Simulation summary

[r²SCAN+rVV10] hydrogen-free a-SiOC containing 9 at.% carbon (Si42C10O64 cell), reaction Si-C + HBr → Si-Br + H-C of one molecule with one Si-C bond, single typical site, bond length 1.85 Å, target Si coordination: 3 O and 1 C, leaving C coordination: 4 Si, angles to the bond at C: 106°, 114°, 122° (remark: this method missed its lab check on reaction energies; the glass is a bond-switching model): reaction energy ΔE referenced to the isolated molecule and the bare glass, negative if favorable = -0.13 eV